According to r²SCAN+rVV10, KLuSe2 in R-3m has a K 3p PDOS per atom integrated over occupied states of 6.0, a normalized first moment of the occupied K 3p projected density of states about the VBM of -13.35 eV, a Lu 5d PDOS per atom integrated over occupied states of 1.8, a Lu 4f PDOS per atom integrated over occupied states of 14, a normalized first moment of the occupied Lu 4f projected density of states about the VBM of -4.18 eV and a Se 4p PDOS per atom integrated over occupied states of 4.9.